First-principles data

## F/Si(111) at +0.6% strain
PBEsol results
grafting energy: -0.798 eV per site

## ⅔ F + ⅓ H on diamond (111) at −1% strain
PBEsol results
grafting energy: 0.702 eV per site